formula, symmetry, system, functional, remark, static dielectric constant κ
KRbLaYTe3S, Pm, -, GGA-PBEsol, -, 12.9
CsNaCdSnS₄, I-4, -, GGA-PBEsol, -, 9.2
NaLiTiF6, P312, -, GGA-PBEsol, -, 12.8
Na₂LiAg₃C₆, R32, -, GGA-PBEsol, -, 5.4
SiN₂, Pa-3, (001)-plane biaxial strain: +1.2%, GGA-PBEsol, -, 11.5
MgZnPoTe, Cc, -, GGA-PBEsol, doubtful, 11.0
HgBe₃S₂Se₂, Pmm2, (001)-plane biaxial strain: +1.6%, GGA-PBEsol, -, 12.8
CsNCO, R3m, -, GGA-PBEsol, -, 4.6
KAlSiO₄, I-4, -, r2SCAN+D4, -, 5.4
ScGa₄AlN₆, P3m1, -, GGA-PBEsol, -, 10.9
Lu₅InWO₁₂, P1, -, GGA-PBEsol, -, 25.9
wurtzite MgSe, P63mc, -0.75% biaxial strain in the (11-20) plane, r²SCAN, -, 6.7